Simulation summary

When Cs2SrMgI6 in Fm-3m is calculated with r2SCAN+rVV10, the n(Cs 5p) per atom summed over filled states is 6.0, the DOS-weighted average of E − E_VBM over occupied Cs 5p states is -7.55 eV, the n(I 5p) per atom summed over filled states is 5.7 and the DOS-weighted average of E − E_VBM over occupied I 5p states is -1.25 eV.
We ran r2SCAN meta-GGA on AgTaWO6 in R3 and found that its n(O 2p) per atom summed over filled states is 4.9 and its DOS-weighted average of E − E_VBM over occupied O 2p states is -3.16 eV.
We ran r2SCAN meta-GGA on tetragonal Mg2Zn2In in P4/mbm and found that its n(Zn 3d) per atom summed over filled states is 10, its occupied Zn 3d band center relative to the Fermi level is -7.76 eV, its n(In 5s) per atom summed over filled states is 1.6, its occupied In 5s band center relative to the Fermi level is -5.92 eV, its n(In 5p) per atom summed over filled states is 3.5 and its occupied In 5p band center relative to the Fermi level is -2.90 eV.
When monoclinic CuZn2Ta2O8 in C2/c is calculated with r2SCAN+U, the n(O 2p) per atom summed over filled states is 5.0 and the DOS-weighted average of E − E_VBM over occupied O 2p states is -2.80 eV.
We ran r2SCAN meta-GGA on orthorhombic La12InSi5 in Immm and found that its n(In 5p) per atom summed over filled states is 2.4, its occupied In 5p band center relative to the Fermi level is -0.97 eV, its n(Si 3p) per atom summed over filled states is 2.8 and its occupied Si 3p band center relative to the Fermi level is -2.16 eV.
When hexagonal ZrTiAs2 in P-6m2 is calculated with r2SCAN meta-GGA, the n(As 4p) per atom summed over filled states is 3.8 and the occupied As 4p band center relative to the Fermi level is -3.76 eV.
We ran r2SCAN+rVV10 on monoclinic Fr2U3S6 in C2/m and found that its n(U 6d) per atom summed over filled states is 2.1, its n(U 5f) per atom summed over filled states is 3.0, its occupied U 5f band center relative to the Fermi level is -0.85 eV, its n(S 3p) per atom summed over filled states is 4.6 and its occupied S 3p band center relative to the Fermi level is -3.68 eV.
We ran r2SCAN+rVV10 on monoclinic Tl3Y2AcTe6 in C2/m and found that its n(Tl 6s) per atom summed over filled states is 1.9, its DOS-weighted average of E − E_VBM over occupied Tl 6s states is -5.20 eV, its n(Tl 6p) per atom summed over filled states is 1.0, its n(Y 4d) per atom summed over filled states is 1.8, its n(Ac 6d) per atom summed over filled states is 1.9 and its n(Ac 5f) per atom summed over filled states is 0.4.
We ran r2SCAN+U on tetragonal CaPbCu2F8 in I-4 and found that its n(F 2p) per atom summed over filled states is 5.7 and its DOS-weighted average of E − E_VBM over occupied F 2p states is -2.86 eV.
When V3RhC in C2/m is calculated with r2SCAN meta-GGA, the n(V 3d) per atom summed over filled states is 3.8, the occupied V 3d band center relative to the Fermi level is -2.30 eV, the n(Rh 4d) per atom summed over filled states is 8.2, the occupied Rh 4d band center relative to the Fermi level is -3.34 eV, the n(C 2p) per atom summed over filled states is 3.3 and the occupied C 2p band center relative to the Fermi level is -4.65 eV.
We ran r2SCAN meta-GGA on Ti2Ta4C3Sb3 in C2/c and found that its n(Ti 3d) per atom summed over filled states is 2.9, its occupied Ti 3d band center relative to the Fermi level is -2.75 eV, its n(Ta 5d) per atom summed over filled states is 4.0, its occupied Ta 5d band center relative to the Fermi level is -3.67 eV, its n(C 2p) per atom summed over filled states is 3.3 and its occupied C 2p band center relative to the Fermi level is -4.67 eV.
When La3Au4Ge4 in C2/m is calculated with r2SCAN meta-GGA, the n(Ge 4s) per atom summed over filled states is 1.4, the occupied Ge 4s band center relative to the Fermi level is -8.80 eV, the n(Ge 4p) per atom summed over filled states is 3.1 and the occupied Ge 4p band center relative to the Fermi level is -2.95 eV.
When monoclinic Sc8PtAu2 in C2/m is calculated with r2SCAN meta-GGA, the n(Sc 3d) per atom summed over filled states is 1.9, the occupied Sc 3d band center relative to the Fermi level is -1.62 eV, the n(Pt 5d) per atom summed over filled states is 8.9, the occupied Pt 5d band center relative to the Fermi level is -4.14 eV, the n(Au 5d) per atom summed over filled states is 9.5 and the occupied Au 5d band center relative to the Fermi level is -5.46 eV.
We ran r2SCAN meta-GGA on monoclinic YTa3N6 in P21/m and found that its n(Y 4d) per atom summed over filled states is 1.4, its DOS-weighted average of E − E_VBM over occupied Y 4d states is -3.00 eV, its n(Ta 5d) per atom summed over filled states is 2.6, its DOS-weighted average of E − E_VBM over occupied Ta 5d states is -4.20 eV, its n(N 2p) per atom summed over filled states is 4.1 and its DOS-weighted average of E − E_VBM over occupied N 2p states is -3.16 eV.
We ran r2SCAN meta-GGA on monoclinic Au6InAl3 in P21/m and found that its n(Al 3p) per atom summed over filled states is 2.3 and its occupied Al 3p band center relative to the Fermi level is -4.28 eV.
When cubic rubidium lead trichloride is calculated with r2SCAN+rVV10, the n(Rb 4p) per atom summed over filled states is 6.0, the DOS-weighted average of E − E_VBM over occupied Rb 4p states is -11.40 eV, the n(Pb 6s) per atom summed over filled states is 1.9, the DOS-weighted average of E − E_VBM over occupied Pb 6s states is -6.95 eV, the n(Pb 6p) per atom summed over filled states is 1.3 and the n(Cl 3p) per atom summed over filled states is 5.6.